Computed values

When the reaction [C4H7O2]* + Hf(NMe2)4 → NMe2* + [C4H7O2]Hf(NMe2)3* (Hf(NMe2)4 = tetrakis(dimethylamido)hafnium) at a full inhibitor layer of butanoic acid (bound by nPrCOOH + OH* → C4H7O2* + H2O; 5.0 per nm²), less one molecule per cell, on amorphous HfO<sub>2</sub> with 6.7 OH/nm² (1.19 nm² supercell, gas pressure 10 Pa) is calculated with transition-state theory on ωB97M-V//r2SCAN+rVV10 (remark: not checked against measurements; a higher saddle may lie on the way; from a constrained structure, not a true saddle; one patch of a glass that a learned potential made; the product can fall back, so it assumes a further step that takes 1 s; with estimated vibrations), the log10 of the net rate per site in s⁻¹, ignoring competing reactions (150 °C) is -42.7, the log10 of the net rate per site in s⁻¹, ignoring competing reactions (250 °C) is -38.5 and the log10 of the net rate per site in s⁻¹, ignoring competing reactions (350 °C) is -35.7.
When the reaction Co(iPr-amd)2 → C16H33CoN4* + H* (by C-H scission, with the H going to the surface's N; Co(iPr-amd)2 = bis(N,N'-diisopropylacetamidinato)cobalt) on bare TiN(100) (1.78 nm² cell) is calculated with RPBE//r2SCAN+rVV10 (remark: not checked against measurements), the reaction energy (from the separated reactants to the adsorbed products) is 2.61 eV.
When MoO2Cl2 adsorbed on a full inhibitor layer of octylphosphonic acid (bound by OctPO3H2 + OH* → PC8H18O3* + H2O; 4.1 per nm²) on amorphous SiO<sub>2</sub> with 4.1 OH/nm² (1.45 nm² supercell, gas pressure 10 Pa) is calculated with transition-state theory on rev-vdW-DF2//r2SCAN+rVV10 (remark: not checked against measurements; one patch of a glass that a learned potential made; the slab has a lower form; with estimated vibrations), the log10 of the equilibrium fractional coverage by the intact molecule, ignoring reactions (400 °C) is -10.0.
We ran transition-state theory on optB88-vdW//r2SCAN+rVV10 on the reaction [C6H8]H* + RuO4 → [C6H8]ORuO2(OH)* at a full inhibitor layer of 1-hexyne (bound by BuCCH → C6H9* + ½ H2; 6.3 per nm²) on bare (0001) face of ruthenium (1.57 nm² supercell, gas pressure 10 Pa) (remark: not checked against measurements; an unconfirmed saddle; with estimated vibrations) and found that its log10 of the reverse rate constant in s⁻¹ (250 °C) is -4.2 and its log10 of the reaction probability per collision (250 °C) is -8.5.
We ran r2SCAN+rVV10 on the reaction [C4H7O2]* + HfCl4 → Cl* + [C4H7O2]HfCl3* at a full inhibitor layer of butanoic acid (bound by nPrCOOH → C4H7O2* + ½ H2; 6.1 per nm²) on bare (111) face of copper (1.48 nm² of surface per supercell) (remark: not checked against measurements; the top may be a constrained point on the way into the layer) and found that its transition-state energy (relative to the separated reactants) is 1.04 eV.
When the reaction SiH2(NEt2)2 → SiH(NEt2)2* + H* (SiH2(NEt2)2 = bis(diethylamino)silane) at a full inhibitor layer of aniline (bound by aniline → C6H6N* + ½ H2; 2.7 per nm²) on bare (110) face of tungsten (1.48 nm² supercell, gas pressure 10 Pa) is calculated with transition-state theory on rev-vdW-DF2//r2SCAN+rVV10 (remark: not checked against measurements; assumes that the H is carried off; from a constrained structure, not a true saddle; the top may be a constrained point on the way into the layer; with estimated vibrations), the log10 of the net rate per site in s⁻¹, ignoring competing reactions (150 °C) is -1.9, the log10 of the net rate per site in s⁻¹, ignoring competing reactions (250 °C) is -2.1 and the log10 of the net rate per site in s⁻¹, ignoring competing reactions (350 °C) is -2.1.